First-principles data

GGA-PBEsol run on InGa4P5 (R3m) (remark: without LO-TO splitting) finished: maximum zone-center phonon frequency (no LO-TO splitting) = 382 cm-1
EAM (force field) run on Zr2MoAu (Fm-3m), +3% biaxial (001) strain at constant perpendicular cell length finished: strain energy = 33.66 meV/atom, mean in-plane normal stress in the tension-positive convention = 8.361 GPa
HSE12 run on GaAl2As3 (I-4m2), +2.4% biaxial (110) strain at constant perpendicular cell length finished: theoretical direct band gap = 2.115 eV
SOGGA run on Al5P2As3 (C2) finished: theoretical direct band gap = 1.648 eV